With AM05, we obtain for Sc5SiTe5 (P-1) a density of electronic states g(E) within roughly 0.4 eV on either side of the Fermi level of 0.316 states/eV per atom. Calculations on Sn_Ge in GaGeV4 (P4/mmm) (1-in-4 replacement) with PBEsol yield a density of electronic states g(E) within roughly 0.4 eV on either side of the Fermi level of 0.773 states/eV per atom. With rVV10, we obtain for neutral Nb_Mo in MoNbS6W (P3m1) (supercell size: 36 atoms) a density of electronic states g(E) within roughly 0.4 eV on either side of the Fermi level of 0.371 states/eV per atom. Calculations on a neutral vanadium antisite on the silicon site (next to 2 Hf, 2 Si, 2 Ti and 2 V) in HfSi8Ti2V (P1) (supercell size: 36 atoms) with GAM yield a density of electronic states g(E) within roughly 0.4 eV on either side of the Fermi level of 0.445 states/eV per atom. Calculations on Nb_Sc in Cu5ScSn2 (P4/mmm) (1-in-4 replacement) with PBEsol yield a density of electronic states g(E) within roughly 0.4 eV on either side of the Fermi level of 0.308 states/eV per atom. Calculations on Fe_Ta (12-fold site) in B2Ta3 (P4/mbm) (1-in-18 replacement) with r2SCAN yield a density of electronic states g(E) within roughly 0.4 eV on either side of the Fermi level of 0.280 states/eV per atom, a near-EF spin polarization of 5.05 %, a net magnetic moment of the simulation cell (spin only) of 2.299 Bohr magnetons and a maximum atom-resolved spin moment of 2.435 Bohr magnetons. Calculations on Hf3S2Se8Ta2 (Cm) with HSE06+D3(BJ) yield a density of electronic states g(E) within roughly 0.4 eV on either side of the Fermi level of 0.223 states/eV per atom. Calculations on a neutral Ti vacancy (13-fold site) in Ti6FeIn2 (P-62m) (27-atom cell) with PBEsol yield a density of electronic states g(E) within roughly 0.4 eV on either side of the Fermi level of 1.175 states/eV per atom. Calculations on neutral Va_Mg (13-fold site) in Ag4Mg6Y (P-6m2) (supercell size: 33 atoms) with LDA yield a density of electronic states g(E) within roughly 0.4 eV on either side of the Fermi level of 0.422 states/eV per atom. Calculations on Hf2SnTe8Ti (P2/m) with r2SCAN+D3(BJ) yield a density of electronic states g(E) within roughly 0.4 eV on either side of the Fermi level of 0.333 states/eV per atom. Calculations on Sc substituting for Ca in CaCu3O4 (Cmmm) (1 in 4) with PBEsol yield a density of electronic states g(E) within roughly 0.4 eV on either side of the Fermi level of 0.360 states/eV per atom, a near-EF spin polarization of -1.52 % and a maximum atom-resolved spin moment of 0.139 Bohr magnetons. Calculations on Hf_Rh in A15 Cr3Rh (doped with 12.5% hafnium) with PBEsol yield a density of electronic states g(E) within roughly 0.4 eV on either side of the Fermi level of 1.319 states/eV per atom and a near-EF spin polarization of 0.72 %. With r2SCAN, we obtain for neutral Va_Ga in Ga3Mg (Pm-3m) (supercell size: 32 atoms) (remark: doubtful) a density of electronic states g(E) within roughly 0.4 eV on either side of the Fermi level of 0.377 states/eV per atom. Calculations on Pt_Hf in Hf2Si (I4/mcm) (1-in-16 replacement) with LDA yield a density of electronic states g(E) within roughly 0.4 eV on either side of the Fermi level of 0.573 states/eV per atom. With AM05, we obtain for neutral Va_In (site 1 of 7) in In7N2P2Sb3 (R3m) (supercell size: 42 atoms) a density of electronic states g(E) within roughly 0.4 eV on either side of the Fermi level of 0.193 states/eV per atom. With optB88-vdW, we obtain for Ir_W (8-fold site) in As3W2 (C2/m) (1-in-12 replacement) a density of electronic states g(E) within roughly 0.4 eV on either side of the Fermi level of 0.391 states/eV per atom. With HSE06, we obtain for Pd_Ni (4-fold site) in IrNi3Sn4Sr2 (P-4m2) (1-in-12 replacement) a density of electronic states g(E) within roughly 0.4 eV on either side of the Fermi level of 0.442 states/eV per atom. With HSE06, we obtain for Cd substituting for Al in Nb4AlC2 (Cmcm) (1 in 4) a density of electronic states g(E) within roughly 0.4 eV on either side of the Fermi level of 0.338 states/eV per atom. With r2SCAN, we obtain for neutral Va_La (next to 2 Pt, 1 S and 3 Se) in La6PtS2Se3 (P-1) (supercell size: 36 atoms) a density of electronic states g(E) within roughly 0.4 eV on either side of the Fermi level of 0.589 states/eV per atom. Calculations on NiPdCu4Si2 (Cmmm) with r2SCAN yield a density of electronic states g(E) within roughly 0.4 eV on either side of the Fermi level of 0.335 states/eV per atom and a formation energy referenced to the I4/mmm phases of NiCu2Si and PdCu2Si of 16.78 meV per atom. Calculations on AlHg3Sr2 (P-6m2) with HSE06 yield a density of electronic states g(E) within roughly 0.4 eV on either side of the Fermi level of 0.425 states/eV per atom. Calculations on Au_Hf (13-fold site) in Hf3Te2 (I4/mmm) (1-in-15 replacement) with r2SCAN yield a density of electronic states g(E) within roughly 0.4 eV on either side of the Fermi level of 0.470 states/eV per atom. With HSE06, we obtain for Fe_Ge in Ge2Hf3 (P4/mbm) (1-in-12 replacement) a density of electronic states g(E) within roughly 0.4 eV on either side of the Fermi level of 0.499 states/eV per atom. Calculations on Ag_Au (site 1 of 3) in Au4Ge3MgSr2 (P-4m2) (1-in-16 replacement) with TM yield a density of electronic states g(E) within roughly 0.4 eV on either side of the Fermi level of 0.400 states/eV per atom.